First-principles data

Within HSE06, Rb2Cu2HfTe4 (rubidium copper hafnium telluride) in C222 is found to have a lattice constant a of 6.271 Å, a lattice constant b of 14.97 Å and a lattice constant c of 6.269 Å.